Within r²SCAN+D3(BJ)+SOC, Y substituting for Sr in Sr4SbAs (P4/mmm) (1 in 16) (remark: doubtful: it includes the strain energy of another functional's geometry) is found to have a substitution energy of 0.77 eV.
Within r2SCAN, the (001) surface of Sr2LaF8 (Immm) (12.1 Å film) is found to have a density of states within about 0.2 eV of the Fermi level of 0.730 states/eV per atom.